First-principles data

| formula | case | method | remark | result |
|---|---|---|---|---|
| bare W(110) surface | reaction Si(OH)(OtBu)3 → Si(OtBu)3* + OH* (Si(OH)(OtBu)3 = tris(tert-butoxy)(hydroxy)silane) at a full inhibitor layer of (dimethylamino)trimethylsilane (bound by SiMe3(NMe2) → SiC5H14N* + ½ H2; 2.0 per nm²), surface cell area 1.48 nm² | optB88-vdW//r²SCAN+rVV10 | not checked against measurements; an unconfirmed saddle; its electronic state is in doubt | transition-state energy referenced to the reactants at infinite separation 2.08 eV; activation energy from the adsorbed state 3.21 eV; shift of the transition-state energy by the inhibitor, inhibited less uninhibited surface, each at its best site 3.66 eV |
| amorphous HfO2 with 6.7 OH per nm² | reaction O-H* + Hf(OiPr)4 → O-Hf(OiPr)3* + iPrOH (Hf(OiPr)4 = tetraisopropoxohafnium) at a full inhibitor layer of aniline (bound by aniline + OH* → C6H6N* + H2O; 4.2 per nm²), less one molecule per cell,, 1.19 nm² cell | optB88-vdW//r²SCAN+rVV10 | not checked against measurements; from a constrained structure, not a true saddle; one patch of a glass that a learned potential made; the true top may be higher | transition-state energy referenced to the reactants at infinite separation -0.58 eV; shift of the transition-state energy by the inhibitor, inhibited less uninhibited surface, each at its best site 2.02 eV |